A neutral Hf-on-Y antisite defect (Hf(Y)) in intermetallic YHfCo4 (space group F-43m, cubic) (24 atoms per supercell) was studied in r2SCAN meta-GGA, where its mean density of states in a window of roughly ±0.4 eV centred on EF equals 0.783 states/eV per atom, its spin polarization near EF equals -31.82 % and its highest spin magnetic moment among all atomic sites equals 1.361 Bohr magnetons. Within r2SCAN meta-GGA, Ti substituting for Ca (Ti(Ca)) in calcium scandium rhodium phosphide Ca2ScRh7P3 (space group I-4m2, tetragonal) (on 1 of 4 sublattice sites) is found to have a cell length a of 3.978 Å, a lattice parameter c of 25.98 Å, an average distance from the dopant site to its 15 nearest neighbors of 3.001 Å and a volumetric strain based on volume per atom of -1.978 %. Within DFT-LDA, Al3Y9S2O (space group P-3m1, trigonal) (remark: doubtful: it includes the strain energy of another functional's geometry) is found to have an enthalpy of mixing ΔH_mix from the Pm-3m end members Y3AlO and Y3AlS of 6.005 meV/atom. Within N12, the (101) surface of intermetallic Ru4CoAl5 (space group P4/mmm, tetragonal) (11.6 Å thick layer) is found to have a surface energy σ of 2.92 J m-2. The (100) surface of intermetallic Ti2NiAl (space group I4/mmm, tetragonal) (6.2 Å thick layer) was studied in HSE06 hybrid DFT, where its mean density of states in a window of roughly ±0.2 eV centred on EF equals 0.656 states/eV per atom. Within PET-MAD-S 1.6 (machine-learned potential), the (100) surface of intermetallic Ba4Sr3Ca2 (space group C2/m, monoclinic) (9.0 Å thick layer) is found to have a surface energy σ of 0.39 J m-2. Within HISS+SOC, the (010) surface of strontium lanthanum copper selenide SrLaCuSe3 (space group P2_1/m, monoclinic) (10.3 Å thick layer) is found to have a theoretical Eg (direct) of 2.330 eV. Within HSE06 hybrid DFT, CaMg3O8 (space group R-3) is found to have a heat of formation of -1.82 eV atom⁻¹.